Relaxed structures from a DFT study of B at the Σ13 (431)[-111] symmetric tilt grain boundary in bcc W

They can include metastable forms and reference structures, such as a clean host or a free molecule. Learned potentials proposed many of the starting structures, and made any amorphous part.

A bicrystal and its third vector (W160), relaxed in r2SCAN:
160
Lattice="10.9777 0 0 -4.574 9.3292 0 0 0 25.4761" pbc="T T T"
W -2.2 6.342 0.624
W 0.545 6.342 0.624
W 3.289 6.342 0.624
W 6.034 6.342 0.624
W -2.968 8.933 0.945
W -0.223 8.933 0.945
W 2.521 8.933 0.945
W 5.266 8.933 0.945
W 0.807 2.215 1.756
W 3.552 2.215 1.756
W 6.296 2.215 1.756
W 9.041 2.215 1.756
W -0.274 4.635 2.367
W 2.47 4.635 2.367
W 5.215 4.635 2.367
W 7.959 4.635 2.367
W -1.173 7.194 2.977
W 1.572 7.194 2.977
W 4.316 7.194 2.977
W 7.061 7.194 2.977
W 2.532 0.348 3.513
W 5.277 0.348 3.513
W 8.021 0.348 3.513
W 10.766 0.348 3.513
W -1.139 2.866 4.219
W 1.605 2.866 4.219
W 4.35 2.866 4.219
W 7.094 2.866 4.219
W -2.066 5.385 4.831
W 0.679 5.385 4.831
W 3.423 5.385 4.831
W 6.168 5.385 4.831
W -2.985 7.895 5.435
W -0.241 7.895 5.435
W 2.503 7.895 5.435
W 5.248 7.895 5.435
W 0.694 1.067 6.035
W 3.438 1.067 6.035
W 6.183 1.067 6.035
W 8.927 1.067 6.035
W -0.237 3.597 6.703
W 2.508 3.597 6.703
W 5.252 3.597 6.703
W 7.997 3.597 6.703
W -1.131 6.098 7.304
W 1.613 6.098 7.304
W 4.358 6.098 7.304
W 7.102 6.098 7.304
W -2.051 8.609 7.907
W 0.693 8.609 7.907
W 3.438 8.609 7.907
W 6.182 8.609 7.907
W 1.597 1.799 8.519
W 4.341 1.799 8.519
W 7.085 1.799 8.519
W 9.83 1.799 8.519
W -2.075 4.316 9.225
W 0.669 4.316 9.225
W 3.414 4.316 9.225
W 6.158 4.316 9.225
W -2.944 6.8 9.762
W -0.199 6.8 9.762
W 2.545 6.8 9.762
W 5.289 6.8 9.762
W 0.732 0.03 10.371
W 3.476 0.03 10.371
W 6.22 0.03 10.371
W 8.965 0.03 10.371
W -0.35 2.45 10.982
W 2.394 2.45 10.982
W 5.139 2.45 10.982
W 7.883 2.45 10.982
W -1.149 5.061 11.793
W 1.595 5.061 11.793
W 4.34 5.061 11.793
W 7.084 5.061 11.793
W -1.917 7.652 12.115
W 0.827 7.652 12.115
W 3.572 7.652 12.115
W 6.316 7.652 12.115
W 0.37 2.987 13.362
W 3.114 2.987 13.362
W 5.859 2.987 13.362
W 8.603 2.987 13.362
W 1.138 0.397 13.683
W 3.882 0.397 13.683
W 6.627 0.397 13.683
W 9.371 0.397 13.683
W -2.637 7.114 14.494
W 0.107 7.114 14.494
W 2.852 7.114 14.494
W 5.596 7.114 14.494
W -1.555 4.695 15.105
W 1.189 4.695 15.105
W 3.933 4.695 15.105
W 6.678 4.695 15.105
W -0.657 2.135 15.715
W 2.088 2.135 15.715
W 4.832 2.135 15.715
W 7.576 2.135 15.715
W -4.362 8.981 16.251
W -1.618 8.981 16.251
W 1.127 8.981 16.251
W 3.871 8.981 16.251
W -0.69 6.463 16.957
W 2.054 6.463 16.957
W 4.798 6.463 16.957
W 7.543 6.463 16.957
W 0.236 3.944 17.569
W 2.98 3.944 17.569
W 5.725 3.944 17.569
W 8.469 3.944 17.569
W 1.156 1.434 18.173
W 3.9 1.434 18.173
W 6.645 1.434 18.173
W 9.389 1.434 18.173
W -2.524 8.262 18.773
W 0.221 8.262 18.773
W 2.965 8.262 18.773
W 5.71 8.262 18.773
W -1.593 5.732 19.441
W 1.151 5.732 19.441
W 3.896 5.732 19.441
W 6.64 5.732 19.441
W -0.698 3.231 20.042
W 2.046 3.231 20.042
W 4.79 3.231 20.042
W 7.535 3.231 20.042
W 0.221 0.721 20.645
W 2.966 0.721 20.645
W 5.71 0.721 20.645
W 8.455 0.721 20.645
W -3.426 7.53 21.257
W -0.682 7.53 21.257
W 2.063 7.53 21.257
W 4.807 7.53 21.257
W 0.245 5.013 21.963
W 2.99 5.013 21.963
W 5.734 5.013 21.963
W 8.479 5.013 21.963
W 1.114 2.529 22.5
W 3.859 2.529 22.5
W 6.603 2.529 22.5
W 9.348 2.529 22.5
W -2.561 9.299 23.109
W 0.183 9.299 23.109
W 2.928 9.299 23.109
W 5.672 9.299 23.109
W -1.48 6.88 23.72
W 1.265 6.88 23.72
W 4.009 6.88 23.72
W 6.754 6.88 23.72
W -0.681 4.268 24.531
W 2.064 4.268 24.531
W 4.808 4.268 24.531
W 7.553 4.268 24.531
W 0.087 1.677 24.853
W 2.832 1.677 24.853
W 5.576 1.677 24.853
W 8.321 1.677 24.853

A bicrystal and its third vector (W40), relaxed in r2SCAN:
{"group": "P2_1/c", "cell": {"a": 2.744, "b": 25.476, "c": 9.374, "beta": 95.6}, "sites": [["W", "4e", 0.0278, 0.7255, 0.9299], ["W", "4e", 0.0548, 0.0604, 0.6727], ["W", "4e", 0.0898, 0.6121, 0.2874], ["W", "4e", 0.2146, 0.0131, 0.1356], ["W", "4e", 0.2149, 0.1811, 0.0126], ["W", "4e", 0.2662, 0.6571, 0.7468], ["W", "4e", 0.3153, 0.1332, 0.4789], ["W", "4e", 0.3701, 0.5367, 0.0963], ["W", "4e", 0.401, 0.7129, 0.2074], ["W", "4e", 0.4825, 0.0844, 0.9428]]}
